Within r2SCAN+U, tetragonal Fe3O4 (iron(II,III) oxide) [P4_1, no. 76] is found to have a shear modulus of 68 GPa and a Young's modulus of 183 GPa. Experimentally, Fe3O4 (magnetite, Fd-3m) has a Young's modulus of 219 GPa (mineral average). Experimentally, Fe3O4 (magnetite, inverse spinel, Fd-3m) has a shear modulus of 60.3 GPa (single crystal, Voigt-Reuss-Hill average from single-crystal constants, GHz ultrasonic interferometry).
triclinic VAsO5 (vanadyl arsenate) [P1, no. 1] was studied in DD-r2SCANH with spin-orbit coupling, where its excess of the least direct gap over the band gap by DD-r2SCANH equals 0.14 eV.
Within r2SCAN, monoclinic N2O3Zr8 [C2/m, no. 12] is found to have a volume of 14.8 Å³ per atom.
Within r2SCAN, tetragonal Cu3Ru2 [I4/mmm, no. 139] is found to have an energy of formation of 0.14 eV per atom.
Within r2SCAN, Rh2S3 [R-3c] is found to have an energy of formation of -0.63 eV per atom. Experiment gives Rh2S3 (Pbcn) a formation enthalpy of -262.47 kJ/mol (298 K).
rhombohedral In12P10S3 [R3, no. 146] was studied in HSE06, where its theoretical least direct gap equals 1.55 eV.
orthorhombic In2O (indium suboxide) [Cmcm, no. 63] was studied in r2SCAN, where its energy of formation equals -1.01 eV per atom.
orthorhombic In3Ni2Sc4Si [Pmc2_1, no. 26] was studied in r2SCAN, where its density equals 5.81 g/cm³, its energy above competing phases equals 77 meV/atom, its cohesive energy equals 4.32 eV/atom and its states at Fermi level equals 0.59 per eV per atom.
Within HSE06, hexagonal MgF2 (magnesium fluoride) [P-6m2, no. 187] is found to have a theoretical band gap of 7.77 eV. As measured, MgF2 (P42/mnm) has a band gap of 12.2 eV.
Within r2SCAN+rVV10, monoclinic HfPS6Sb [P2_1/c, no. 14] is found to have a theoretical least direct gap of 2.05 eV.
Within r2SCAN+U, CdCl2-type nickel dioxide is found to have a theoretical least direct gap of 1.92 eV.
Within r2SCAN, the (301) surface of tetragonal BeSeO4 (beryllium selenate) [I-4, no. 82] (remark: may be polar) is found to have a surface energy of 0.67 J/m².
orthorhombic CuFe5N4 [Pmm2, no. 25] was studied in r2SCAN, where its theoretical band gap equals 0.00 eV.
Within r2SCAN, rhombohedral C10MnTi15 [R3m, no. 160] is found to have a bulk modulus of 173 GPa.
Within r2SCAN+rVV10, YCrNbO7 [P-1] is found to have a density of 3.96 g/cm³, an energy above competing phases of 85 meV/atom and a cohesive energy of 6.21 eV/atom.
tetragonal Ba4O12Ta3Ti [P4/mmm, no. 123] was studied in r2SCAN, where its shear modulus equals 106 GPa and its Young's modulus equals 264 GPa.
Within r2SCAN+U, monoclinic MnO5V4 [C2/m, no. 12] is found to have a shear modulus of 98 GPa and a Young's modulus of 249 GPa.
Within r2SCAN, CsCl-type CsI [Pm-3m] is found to have a density of 4.40 g/cm³ and a cohesive energy of 2.75 eV/atom. In experiments on it, the density is 4.52 g/cm³ (single crystal, 293 K) and the cohesive energy is 2.7 eV per atom (from formation heats).
Within r2SCAN, tetragonal CrMg2Zr [P4/nmm, no. 129] (spin polarization neglected) is found to have a volume of 19.3 Å³ per atom.
monoclinic CO5Te [P2_1/c, no. 14] was studied in r2SCAN, where its net moment equals 0.00 μB per atom.
trigonal B3MgN3Se [P-3, no. 147] was studied in HSE06, where its theoretical band gap equals 3.94 eV.
Within r2SCAN+rVV10, the (100) surface of orthorhombic SSb2Te2 [Pnma, no. 62] is found to have an ionization potential of 5.07 eV.
monoclinic IrO7Ru2 [P2_1/c, no. 14] was studied in r2SCAN+rVV10, where its energy of formation equals -1.05 eV per atom.
tetragonal Al2FeRh [P4/mmm, no. 123] was studied in PBEsol, where its energy of formation equals -0.72 eV per atom.